At the HSE06 level, K₂Au₂TiSe₄ (C222) (on the lattice of K2Ag2TiSe4) shows a mean distance to the nearest neighbour of 2.709 Å and a mean distance from the Au site to its 4 nearest neighbours of 2.638 Å.
At the r2SCAN level, Ga₅Sb₂AsTe₃ (Pmm2) (on the lattice of Ga5Sb2AsSe3) shows a mean distance to the nearest neighbour of 2.514 Å and a mean distance from the Te site to its first shell of neighbours of 2.602 Å.
According to HSE06, CsKCu₂C₄ (P4/mmm) (+1.5% biaxial strain in the (001) plane, other dimensions held) has a mean distance to the nearest neighbour of 1.932 Å, a shortest distance from Cs to its first shell of neighbours of 3.386 Å and a longest distance from Cs to its first shell of neighbours of 3.387 Å.
According to PBEsol, Au6Sn5 (C2/c) (on the lattice of Cu6Sn5) has a mean distance to the nearest neighbour of 2.569 Å and a mean distance from the Au site to its first shell of neighbours of 2.681 Å.
At the r2SCAN level, ScSi2 (Cmcm) (+1.5% shear strain between [010] and [100]) shows a mean distance to the nearest neighbour of 2.567 Å, a shortest distance from Sc to its first shell of neighbours of 2.726 Å and a longest distance from Sc to its first shell of neighbours of 2.950 Å.
At the r2SCAN level, MgTlAlTe₄ (I-4) (on the lattice of MgInAlTe4) shows a mean distance to the nearest neighbour of 2.693 Å and a mean distance from the Tl site to its 4 nearest neighbours of 2.887 Å.
At the PBEsol level, CrAu3 (Pm-3m) (+2% biaxial strain in the (001) plane, other dimensions held) shows a mean distance to the nearest neighbour of 2.886 Å, a shortest distance from Cr to its first shell of neighbours of 2.886 Å and a longest distance from Cr to its first shell of neighbours of 2.915 Å.
At the HSE06 level, NaBaZnSb (F-43m) (on the lattice of NaBaHgSb) shows a mean distance to the nearest neighbour of 3.493 Å and a mean distance from the Zn site to its 8 nearest neighbours of 3.493 Å.